{"formula": "wurtzite GaN", "sg": "P63mc", "case": "Al migration by the interstitial mechanism, path: the lowest for long-range travel within one plane, charge +1", "xc": "r2SCAN", "remark": "a rival form or path lies close; not checked against measurements", "E_m(ΔV/V_0 = -1.5%, hydrostatic strain) [eV]": 1.525, "E_m(ΔV/V_0 = +1.5%, hydrostatic strain) [eV]": 1.507, "hopping barrier for (001) biaxial strain of -2% [eV]": 1.660, "hopping barrier for (001) biaxial strain of +2% [eV]": 1.372, "minimum hopping barrier among orientations at ε = -1% under uniaxial stress σ ∥ [100] [eV]": 1.507, "minimum hopping barrier among orientations at ε = +1% under uniaxial stress σ ∥ [100] [eV]": 1.483}